r2SCAN+rVV10 run on adsorbate-free Al (111) facet, Co atom (in C11H10Co2O5; bonded to 5 C, and to Al of the surface) of the adsorbed product of the step CCTBA → CO* + C11H10Co2O5* (CCTBA dissociates at its Co-C bond), coverage 0.91 per nm² (remark: the product may have lower forms) finished: shortest bond length Co-C = 1.76 Å, longest bond length Co-C = 2.04 Å, bond length Co-Al (to the surface) = 2.86 Å, height above the adsorbate-free surface's top heavy atom = 3.5 Å